Q: What does hybrid DFT (HSE06) give for trigonal Nb$_{2}$Mo$_{2}$CN$_{3}$ (P3m1)?
A: The electronic DOS in a window of about ±0.2 eV centered on the Fermi energy is 0.223 states/eV per atom.

Task: estimate the hybrid DFT (HSE06) result for triclinic W$_{2}$O$_{2}$IBr$_{3}$ (P1).
Answer: electronic DOS in a window of about ±0.2 eV centered on the Fermi energy 0.219 states/eV per atom

Task: estimate the BEEF-vdW result for NiPt2 (I4/mmm).
Answer: electronic DOS in a window of about ±0.2 eV centered on the Fermi energy 1.296 states/eV per atom, ⟨v$_{F}$⟩ 3.704 10⁵ m/s, DOS spin polarization near E$_{F}$ -53.67 % and maximum spin magnetic moment on a single atom 0.877 μ_B

Task: estimate the DFT (PBEsol) result for Sc2SeS (R3m).
Answer: electronic DOS in a window of about ±0.2 eV centered on the Fermi energy 0.207 states/eV per atom, ⟨v$_{F}$⟩ 2.851 10⁵ m/s, Hill-averaged shear modulus G$_{H}$ 63.22 GPa, VRH Young's modulus 156.8 GPa, elastic stiffness c11 170.2 GPa and elastic stiffness c12 53.76 GPa

Task: estimate the r²SCAN+D3(BJ) result for orthorhombic TaNbAu$_{3}$ (Cmcm).
Answer: electronic DOS in a window of about ±0.2 eV centered on the Fermi energy 0.599 states/eV per atom

Q: What does DFT (PBEsol) give for NaCl-type ScSe (-2% (001) biaxial strain)?
A: The electronic DOS in a window of about ±0.2 eV centered on the Fermi energy is 0.560 states/eV per atom, the ⟨v$_{F}$⟩ is 6.897 10⁵ m/s, the E$_{strain}$ is 13.14 meV per atom and the mean biaxial stress (tension positive) is -5.655 GPa.

Q: What does DFT (LDA) give for orthorhombic B$_{5}$N$_{3}$Sb$_{2}$ (Imm2)?
A: The electronic DOS in a window of about ±0.2 eV centered on the Fermi energy is 0.149 states/eV per atom.

Task: estimate the DFT (LDA) result for hexagonal Ni$_{2}$Ge (P6$_{3}$/mmc) (+1% (0001) biaxial strain).
Answer: electronic DOS in a window of about ±0.2 eV centered on the Fermi energy 0.584 states/eV per atom, E$_{strain}$ 3.185 meV per atom and mean biaxial stress (tension positive) 4.606 GPa

Task: estimate the DFT (PBEsol) result for tetragonal Si$_{3}$Sn (I4/mmm).
Answer: electronic DOS in a window of about ±0.2 eV centered on the Fermi energy 0.503 states/eV per atom, ⟨v$_{F}$⟩ 13.44 10⁵ m/s, directionally averaged bare plasma frequency 13.83 eV, intraband plasma energy for polarisation parallel to the basal plane 14.30 eV, intraband plasma frequency ω$_{p}$ (E ∥ c) 12.86 eV and ⟨ρλ⟩ (orientational average) 4.241 10⁻¹⁶ Ω m²

Task: estimate the DFT (LDA) result for tetragonal VSe$_{2}$ (P4$_{2}$/mnm).
Answer: electronic DOS in a window of about ±0.2 eV centered on the Fermi energy 0.919 states/eV per atom, maximum spin magnetic moment on a single atom 0.000 μ_B and DOS spin polarization near E$_{F}$ 8.25 %

Q: What does MS-B86bl give for tetragonal YSc$_{2}$Rh$_{3}$ (P4/mmm) (remark: doubtful)?
A: The electronic DOS in a window of about ±0.2 eV centered on the Fermi energy is 0.333 states/eV per atom.

Q: What does DFT (r2SCAN) give for cubic MnGa (P2$_{1}$3) (keeping the MnSi lattice)?
A: The electronic DOS in a window of about ±0.2 eV centered on the Fermi energy is 0.630 states/eV per atom, the DOS spin polarization near E$_{F}$ is -19.28 % and the maximum spin magnetic moment on a single atom is 2.816 μ_B.

Task: estimate the MGGAC result for orthorhombic SrAuGa$_{2}$Sn (Imm2).
Answer: electronic DOS in a window of about ±0.2 eV centered on the Fermi energy 0.267 states/eV per atom

Task: estimate the DFT (PBEsol) result for trigonal TlSiO$_{3}$ (P$\bar{3}$1m).
Answer: electronic DOS in a window of about ±0.2 eV centered on the Fermi energy 0.059 states/eV per atom, Hill-averaged shear modulus G$_{H}$ 36.63 GPa, VRH Young's modulus 97.61 GPa, elastic stiffness c11 170.2 GPa, elastic stiffness c12 79.74 GPa and elastic stiffness c13 61.28 GPa

Q: What does HSEsol+SOC give for orthorhombic ZrTaNb$_{2}$N$_{4}$ (Pmm2)?
A: The electronic DOS in a window of about ±0.2 eV centered on the Fermi energy is 0.295 states/eV per atom.

Task: estimate the DFT (r2SCAN) result for rhombohedral AuNiTe$_{2}$ (R$\bar{3}$m).
Answer: electronic DOS in a window of about ±0.2 eV centered on the Fermi energy 0.587 states/eV per atom, ⟨v$_{F}$⟩ 6.893 10⁵ m/s, directionally averaged bare plasma frequency 6.578 eV, intraband plasma energy for polarisation parallel to the basal plane 6.863 eV, intraband plasma frequency ω$_{p}$ (E ∥ c) 5.967 eV and ⟨ρλ⟩ (orientational average) 8.914 10⁻¹⁶ Ω m²

Q: What does rMS-RPBEl give for trigonal Hf$_{2}$Zr$_{2}$P (P$\bar{3}$m1)?
A: The electronic DOS in a window of about ±0.2 eV centered on the Fermi energy is 0.878 states/eV per atom.

Q: What does PBEsol+SOC give for Sc2RuAgC (P4/mmm)?
A: The electronic DOS in a window of about ±0.2 eV centered on the Fermi energy is 0.621 states/eV per atom.

Task: estimate the TASK result for trigonal VMo$_{2}$S$_{3}$Se$_{3}$ (P3m1) (remark: doubtful).
Answer: electronic DOS in a window of about ±0.2 eV centered on the Fermi energy 0.430 states/eV per atom and maximum spin magnetic moment on a single atom 1.615 μ_B

Q: What does MS2 give for trigonal PtCu$_{2}$Al$_{2}$ (P3m1)?
A: The electronic DOS in a window of about ±0.2 eV centered on the Fermi energy is 0.318 states/eV per atom.

Task: estimate the DFT (r2SCAN) result for hexagonal Fe$_{6}$SiGe$_{2}$ (P$\bar{6}$2m).
Answer: electronic DOS in a window of about ±0.2 eV centered on the Fermi energy 0.349 states/eV per atom, DOS spin polarization near E$_{F}$ -54.10 %, Hill-averaged shear modulus G$_{H}$ 66.65 GPa, VRH Young's modulus 177.4 GPa, elastic stiffness c11 267.6 GPa and elastic stiffness c12 150.1 GPa

Task: estimate the DFT (LDA) result for tetragonal VRu (P4/nmm).
Answer: electronic DOS in a window of about ±0.2 eV centered on the Fermi energy 0.848 states/eV per atom and ⟨v$_{F}$⟩ 3.670 10⁵ m/s

Task: estimate the LDA (VWN) result for cubic MgPtCuGa (F$\bar{4}$3m).
Answer: electronic DOS in a window of about ±0.2 eV centered on the Fermi energy 0.301 states/eV per atom and ⟨v$_{F}$⟩ 10.60 10⁵ m/s

Task: estimate the SOGGA result for MgNbGa2 (P4/mmm).
Answer: electronic DOS in a window of about ±0.2 eV centered on the Fermi energy 0.524 states/eV per atom, ⟨v$_{F}$⟩ 5.430 10⁵ m/s, Hill-averaged shear modulus G$_{H}$ 60.73 GPa, VRH Young's modulus 154.7 GPa, elastic stiffness c11 162.0 GPa and elastic stiffness c12 78.51 GPa

Task: estimate the DFT (PBEsol) result for TaAu (P4/nmm) (-1.2% uniaxial strain along [100]).
Answer: electronic DOS in a window of about ±0.2 eV centered on the Fermi energy 0.782 states/eV per atom, ⟨v$_{F}$⟩ 5.066 10⁵ m/s and uniaxial stress (+ tensile, − compressive) -2.634 GPa

Task: estimate the AM05+SOC result for cubic InCu$_{4}$Sn (F$\bar{4}$3m).
Answer: electronic DOS in a window of about ±0.2 eV centered on the Fermi energy 0.235 states/eV per atom

Task: estimate the MS0 result for orthorhombic Pt$_{5}$Pd (Cmmm).
Answer: electronic DOS in a window of about ±0.2 eV centered on the Fermi energy 1.643 states/eV per atom

Task: estimate the BEEF-vdW result for orthorhombic TaNbMo$_{2}$P$_{4}$ (Amm2).
Answer: electronic DOS in a window of about ±0.2 eV centered on the Fermi energy 0.478 states/eV per atom

Q: What does DFT (r2SCAN) give for Ge2SiC (Pmm2) (+3% biaxial strain in the (001) plane)?
A: The electronic DOS in a window of about ±0.2 eV centered on the Fermi energy is 0.196 states/eV per atom, the ⟨v$_{F}$⟩ is 9.109 10⁵ m/s, the directionally averaged bare plasma frequency is 5.363 eV and the ⟨ρλ⟩ (orientational average) is 17.30 10⁻¹⁶ Ω m².

Q: What does WC give for HfTiAg2 (P4mm)?
A: The electronic DOS in a window of about ±0.2 eV centered on the Fermi energy is 0.562 states/eV per atom and the ⟨v$_{F}$⟩ is 4.355 10⁵ m/s.

Task: estimate the LDA (VWN) result for cubic InRhPdZn (F$\bar{4}$3m) (keeping the CdRhPdZn lattice).
Answer: electronic DOS in a window of about ±0.2 eV centered on the Fermi energy 0.494 states/eV per atom and ⟨v$_{F}$⟩ 5.314 10⁵ m/s

Q: What does hybrid DFT (HSE06) give for Au3PtGa4 (P4/mmm)?
A: The electronic DOS in a window of about ±0.2 eV centered on the Fermi energy is 0.236 states/eV per atom.